First-principles data

r2SCAN gives tetragonal NpIr₂Ge₂ in P4/nmm, #129 a net spin moment of 0.00 Bohr magnetons per atom. r2SCAN+rVV10 predicts that monoclinic Rb₂NiBr₆ in P2/m, #10 has a largest atomic magnetic moment of 1.46 Bohr magnetons, a saturation magnetisation μ_0M_s of 0.00 T and a magnetic energy difference ΔE = E_other − E_FM (lowest-energy other order) of -184 meV per magnetic atom. HSEsol gives triclinic Ba₂Al₆S₁₁ in P1, #1 a theoretical E_g^dir of 3.70 eV, a density of 3.02 g/cm³ and a formation energy with respect to competing phases of 48 meV atom⁻¹. r2SCAN predicts that triclinic Sr₂Fe₃NiAs₄ in P1̄, #2 has a volume per atom of 19.5 Å^3/atom. r2SCAN+U gives Ca2Fe3O7 in P-1 a net spin moment of 0.00 Bohr magnetons per atom. r2SCAN, harmonic gives orthorhombic LiLuO₂ in Pnma, #62 (element: Li) a r2SCAN-calculated lowest optical vibrational frequency at Γ (minus sign for imaginary modes) of 58 cm-1, a highest Γ-point phonon frequency without LO-TO splitting (r2SCAN) of 692 cm-1, a lowest cell-doubling phonon frequency (r2SCAN, negative if imaginary) of 38 cm-1, a largest imaginary phonon frequency (r2SCAN, given as negative, 0 if none) of 0 cm-1, a maximum phonon frequency (r2SCAN) of 715 cm-1 and a r2SCAN phonon frequency averaged over all modes of 345 cm-1. r2SCAN gives PtAu7In2 in Cmmm a ΔH_f of -0.15 eV per atom. r2SCAN gives monoclinic Hg₂Co₃O₇ in Cm, #8 a largest atomic magnetic moment of 0.26 Bohr magnetons, a saturation magnetisation μ_0M_s of 0.06 T, an abs(P(E_F)) of 100 % and a magnetic energy difference ΔE = E_other − E_FM (lowest-energy other order) of 12 meV per magnetic atom.